Calculated properties

| Compound | Space group | System | Method | Volume [Å³/atom] |
|---|---|---|---|---|
| ordered HgS₀.₄Te₀.₆ | I4̄m2, no. 119 | - | PET-OMAD-S (machine-learned potential) | 31 |
| CdN₆ (cadmium nitride) | C2, no. 5 | - | PBEsol | 15 |
| MgZn2SSe2 | Immm | - | r2SCAN | 18 |
| Cd1 S4 Se2 Zn5 | P3m1, no. 156 | under 2 GPa | Stillinger-Weber (force field) | 21 |
| HfTiNb8 | Cmmm | - | HSE03 | 18 |
| intermetallic Ti₂VRh₉ | P3̄m1, no. 164 | - | HSE06 | 14 |
| Ta2GaB | R3m | - | TM | 15 |
| Cl2 H1 K3 | P3̄m1, no. 164 | +0.75% axial strain in the [112̄0] direction | r2SCAN | 29 |
| intermetallic Nb₂Ru₄Mo₃ | P3̄m1, no. 164 | - | PBEsol | 15 |
| In4GeSb2S | I-42m | - | PBEsol+D3(BJ) | 31 |
| BaHfV₂O₈ (barium hafnium vanadium oxide) | P3̄m1, no. 164 | - | PBEsol | 16 |
| Ru2AgCu3 | Amm2 | at 6 GPa | HSE06 | 13 |
| intermetallic HfW | P2₁/m, no. 11 | - | LAK | 19 |
| InGa₂N₃ (indium gallium nitride) | P3m1, no. 156 | (0001) biaxial strain, ε = -1.2% | r2SCAN | 13 |
| HfCoGe₂ (hafnium cobalt germanide) | P4/nmm, no. 129 | (110) biaxial strain, ε = +4.5% | PBEsol | 16 |
| intermetallic NiCuAl | Cmcm, no. 63 | (010) biaxial strain, ε = +1.2% | r2SCAN | 12 |